Calculated properties

[PBEsol] Rh₂Pt₇ (P-31m, trigonal), Ni dopant on a Pt site (Ni_Pt) (next to 6 Pt and 6 Rh), 1 in 21 (remark: doubtful: the cells may be in different spin or electronic states, so their differences needn't come from the stated change): substitution energy = 0.06 eV
[PET-OMat-S (machine-learned potential)] Li₂AuSn₂ (Fddd, orthorhombic), Ag dopant on an Au site (Ag_Au), 1 in 6: substitution energy = 0.70 eV
[HSE06] Co₂NiCuAl₄ (Amm2, orthorhombic), In dopant on an Al site (In_Al) (site 1 of 2), 1 in 16: substitution energy = 1.71 eV
[PBEsol] HfCuGaAl (Pmmm, orthorhombic), Zn dopant on a Ga site (Zn_Ga), 1 in 8: substitution energy = 0.57 eV
[WC] Ag₃In (C2/m, monoclinic), Sn dopant on an In site (Sn_In), 1 in 8 (remark: doubtful: it includes the strain energy of another functional's geometry): substitution energy = 0.21 eV
[HSE06] Ag₄CdGe₂S₇ (Cc, monoclinic), Sn dopant on a Ge site (Sn_Ge) (site 2 of 2), 1 in 4 (remark: doubtful: it includes the strain energy of another functional's geometry): substitution energy = -0.08 eV
[HSE06] Sr₂MgAu₃Al₄ (C222, orthorhombic), Pb dopant on an Al site (Pb_Al) (site 1 of 3), 1 in 12: substitution energy = 0.78 eV
[rVV10] Sb₂SSe₂ (R3m, rhombohedral), As dopant on a S site (As_S), 1 in 7: substitution energy = 1.09 eV